{"compound": "PmCuPBr", "space_group": "No. 166", "method": "r2SCAN+rVV10", "remark": "4f levels left out", "calculated minimum vertical gap between the valence and conduction bands [eV]": 1.24}